Simulation summary

Formula & Space group & Theory & Assured conduction-band density of states effective mass at the HSE06 level [m_e] & Smallest HSE06 direct gap between the first and second conduction bands near the band edge (up to 5 eV) [eV] \\
\hline
orthorhombic monocalcium gallate & #33 & HSE & 0.38 & 1.76 \\
BiSbS3 & C2/m & HSE & 0.87 & 0.61 \\